DFT results

The (100) surface of Ta3V2C5 (#12) (13.3-Å-thick slab) was studied in DFT-r2SCAN, where its ⟨d_NN⟩ equals 2.051 Å, its extent of the slab's atomic coordinates along the surface normal equals 12.08 Å and its shortest interatomic distance d_min equals 1.907 Å.

Hg substituting for Cd in MgCdSi2P4 (I-4) (1 in 4) was studied in DFT-PBEsol, where its substitution energy E_sub equals 0.41 eV.